Calculated properties

N12-SX gives the (112̄0) GaPdSrBa surface (space group No. 160) (t_film = 4.4 Å) a calculated electronic band gap of 0.0 eV.
r²SCAN gives Cu replacing Mn (CuMn) in MnSc₂Ge₂ (space group No. 127) (substituted fraction x = 1/6) (remark: not the ground state) a DOS within ~0.4 eV of E_F of 0.527 states/eV per atom, a spin polarization P close to the Fermi level of -12.08 %, a total magnetic moment per cell of 18.28 μB and a largest atomic spin magnetic moment of 3.903 μB.
DFT-LDA gives MoWNbS₆ (space group No. 156) a DOS within ~0.4 eV of E_F of 0.259 states/eV per atom.
r²SCAN+D3(BJ)-ATM predicts that the neutral Cu interstitial (Cuᵢ) in Zn₅Cd₃S₅Se₃ (space group No. 8) (32-site supercell, all Δμ = 0 relative to the elemental phases) has a ΔE_f of 2.7 eV.
GGA-PBEsol predicts that VMoSiGe3 (space group Cm) has a calculated electronic band gap of 0.0 eV.
optPBE-vdW gives PdCsC₂N₂Br (space group No. 139) a formation energy per atom of -0.4 eV atom⁻¹.
HSE predicts that CaRb₂Cl₂I₂ (space group No. 139) has a cell parameter a of 5.406 Å, a lattice constant c of 18.81 Å, a density of 3.236 g/cm^3, a nearest-neighbor distance averaged over all atoms of 3.109 Å and a minimum interatomic distance of 2.703 Å.
PET-OMAD-S+D3(BJ) (machine-learned potential) gives W₂S₃Te (space group No. 12) a formation energy per atom of -0.8 eV atom⁻¹.
PBEsol+DMFT gives the (101̄0) MnSc₆As₂ surface (space group No. 189) (t_film = 12.5 Å) a largest screened d-shell local moment in the paramagnetic phase of 0.285 μB, a maximum instantaneous local moment of a d shell of 2.103 μB and a quasiparticle mass enhancement of 1.049.
DFT-LDA predicts that Hf substituting for Mg in wurtzite MgTe (space group P63mc) (1 in 18) (remark: doubtful: it includes the strain energy of another functional's geometry) has a ΔE_sub of 3.3 eV.
r²SCAN predicts that the (100) Cd₂MgS₃ surface (space group No. 36) (t_film = 6.1 Å) has an ionization potential of 6.5 eV.
GGA-PBEsol gives a neutral Ca vacancy defect (VCa) (site 1 of 3) in MnCa₅Se₆ (space group No. 12) (36-site supercell, all Δμ = 0 relative to the elemental phases) a ΔE_f of 5.0 eV.
HSE predicts that the (101) In₄PtSc₅ surface (space group No. 123) (t_film = 9.6 Å) has a DOS within ~0.2 eV of E_F of 0.523 states/eV per atom.
r²SCAN gives the (101̄0) AlAu₆MgBa₂ surface (space group No. 166) (t_film = 7.9 Å) a calculated electronic band gap of 0.0 eV.
EAM (force field) predicts that the (110) AgPd₄ surface (space group No. 71) (t_film = 9.0 Å) has a specific surface energy of 1.4 J m⁻².
mBEEF predicts that the (112̄0) AlPdMgBa surface (space group No. 160) (t_film = 6.7 Å) has a DOS within ~0.2 eV of E_F of 0.815 states/eV per atom.
GGA-PBEsol gives a neutral Sn vacancy (next to 9 Mg and 3 Sn) in Mg4Sn3 (space group Immm) (35-atom cell, Mg-rich) a ΔE_f of 0.6 eV.
GGA-PBEsol predicts that SrAgVTe3 (space group P21/m) has a calculated electronic band gap of 0.0 eV.
r²SCAN-L gives Au replacing Pd (AuPd) (12-fold site) in InPd₅Ge (space group No. 123) (substituted fraction x = 1/20) (remark: doubtful: it includes the strain energy of another functional's geometry) a ΔE_sub of 0.1 eV.
HSE gives a neutral Te-on-Fe antisite in FePTe (space group P21/c) (36-atom cell) a calculated widest gap in the density of states around E_F of 0.649 eV and a calculated energy separation between the highest filled and lowest empty states of 0.245 eV.
optB88-vdW gives the (110) PdRhLa₂Ge₄ surface (space group No. 38) (t_film = 4.6 Å) (remark: doubtful: it includes the strain energy of another functional's geometry) a specific surface energy of 1.2 J m⁻².
DFT-LDA predicts that As replacing Se (AsSe) (3-fold site) in CdTlRbSe₂ (space group No. 12) (substituted fraction x = 1/12) has a total magnetic moment per cell of 0.996 μB and a largest atomic spin magnetic moment of 0.484 μB.
r²SCAN gives the (112̄0) Al₄Cu₂Ti surface (space group No. 160) (t_film = 5.6 Å) a specific surface energy of 1.3 J m⁻².
HSE gives the (100) surface of MgGa2GeN4 (space group I-42m) (11.4 Å film) a calculated electronic band gap of 1.0 eV.